Calculated properties

Task: estimate the PBEsol result for polar orthorhombic ZrO₂ (space group 29) with cation-site Sc at 6.25% and compensating O vacancies on 1.56% of the O sublattice ((111) film, +1% biaxial strain, Zr₃₀Sc₂O₆₃ SQS cell, homogeneous polarization switching via the tetragonal phase) (remark: the same calculation in r2SCAN+rVV10 missed its lab check; real films switch at far lower fields).
Answer: intrinsic switching field from the maximum slope of the energy path, forward 7.6 MV/cm and intrinsic coercive field from the maximum slope of the switching path, backward 7.3 MV/cm